* Si–N bond cleavage in Si(NHSiH$_3$)(NH$_2$)$_2$-NHSiH$_3$ (silicon nitride cluster model) via acid hydrolysis with aqueous H$_3$O⁺, associative pathway, 3 additional explicit waters, etchant concentration 1 mol/L: LC-ωPBE-D3(BJ)/SMD//B3LYP-D4 (remark: this method missed its lab check) G$_{rel}$ of the 4th intermediate (adduct, 25 °C, separated reactants as reference) -41.7 kJ mol⁻¹, Gibbs free energy at 25 °C of the fifth transition structure (breaking Si–N bond) referenced to the infinitely separated reactants -27.5 kJ mol⁻¹, G(product complex) − G(separated reactants) at 25 °C -98.1 kJ mol⁻¹